DFT results

[PET-OMat-S (machine-learned potential)] Rh4CoNi5 in C2/m, (100) surface, 12.8 Å film: surface energy = 2.21 J/m²